Compound & Space group & Case & Functional & Result \\
\hline
BaMg$_5$Al$_2$ & No. 71 & - & DFT-PBEsol & electronic density of states near the Fermi level (within about 0.4 eV) 0.437 states/eV per atom; Hill-averaged shear modulus G$_H$ 24.26 GPa; aggregate Young's modulus Y (VRH) 59.73 GPa; polycrystalline Poisson's ratio ν (Hill average) 0.231 \\
ordered Hf$_{2.5}$Ti$_{2.5}$Ge$_3$ & No. 38 & - & rev-vdW-DF2 & electronic density of states near the Fermi level (within about 0.4 eV) 0.597 states/eV per atom \\
Cu15In4 & P4/mmm & Pd substituting for Cu (site 4 of 6), 6.67% Pd & DFT-PBEsol & electronic density of states near the Fermi level (within about 0.4 eV) 0.300 states/eV per atom \\
Pd$_2$Ni$_2$AgIn$_5$ & No. 156 & V$_{In}$[0] (site 5 of 5), cell size N$_{atoms}$ = 30 & DFT-PBEsol & electronic density of states near the Fermi level (within about 0.4 eV) 0.510 states/eV per atom \\
Pd$_8$InGa$_2$ & No. 71 & Ni$_{Pd}$ (next to 2 Ga, 2 In and 7 Pd), 1 out of 24 & r2SCAN+rVV10 & electronic density of states near the Fermi level (within about 0.4 eV) 0.438 states/eV per atom \\
triclinic IrTe2 & P-1 & - & DFT-PBEsol & electronic density of states near the Fermi level (within about 0.4 eV) 0.405 states/eV per atom \\
Ru$_3$Ni$_2$Cu & No. 5 & - & DFT (r2SCAN) & electronic density of states near the Fermi level (within about 0.4 eV) 1.217 states/eV per atom \\
Zr$_3$Ti$_2$Sb$_3$ & No. 193 & vanadium at the Ti position, 1 out of 8 & hybrid DFT (HSE06) & electronic density of states near the Fermi level (within about 0.4 eV) 0.666 states/eV per atom \\
Ru$_2$Ni$_3$Pt$_5$Pd$_2$ & No. 44 & - & DFT-PBEsol & electronic density of states near the Fermi level (within about 0.4 eV) 1.496 states/eV per atom; Hill-averaged shear modulus G$_H$ 103.4 GPa; aggregate Young's modulus Y (VRH) 274.2 GPa; highest zone-center phonon frequency of the computed cell 233.1 cm^-1; max. atomic spin moment m$_s$ 0.030 Bohr magnetons; energy relative to the composition-weighted average of RuPt$_4$Pd and RuNi$_4$Pd in their P4/mmm forms -18.52 meV atom⁻¹ \\
Ni$_3$Si (trinickel silicide) & No. 221 & Be$_{Ni}$, 1 out of 24 & DFT (r2SCAN) & electronic density of states near the Fermi level (within about 0.4 eV) 0.449 states/eV per atom \\
Mn$_5$B$_2$Ge & No. 69 & O$_{B}$, 1 out of 8 & DFT (r2SCAN) & electronic density of states near the Fermi level (within about 0.4 eV) 0.519 states/eV per atom; spin polarization around the Fermi energy 17.43 %; total spin moment m$_s$ of the cell 44.28 Bohr magnetons; max. atomic spin moment m$_s$ 3.170 Bohr magnetons \\
Pt$_2$PdAl & No. 127 & Ir$_{Pt}$, 1 out of 16 & BEEF-vdW & electronic density of states near the Fermi level (within about 0.4 eV) 0.548 states/eV per atom \\
filled skutterudite LaRu$_4$As$_{12}$ & - & Ir$_{Ru}$, 1 out of 8 & N12 & electronic density of states near the Fermi level (within about 0.4 eV) 0.385 states/eV per atom \\
PtAu$_3$ & No. 25 & Zn$_{Pt}$, 1 out of 8 & r2SCAN+rVV10 & electronic density of states near the Fermi level (within about 0.4 eV) 0.359 states/eV per atom \\
Sc$_{10}$As$_3$Se$_3$ & No. 157 & V$_{Sc}$[0] (15-fold site), cell size N$_{atoms}$ = 48 & DFT (r2SCAN) & electronic density of states near the Fermi level (within about 0.4 eV) 0.698 states/eV per atom \\
SrMg$_5$ & No. 123 & V$_{Mg}$[0] (site 2 of 3), cell size N$_{atoms}$ = 54 & r2SCAN+SOC & electronic density of states near the Fermi level (within about 0.4 eV) 0.471 states/eV per atom \\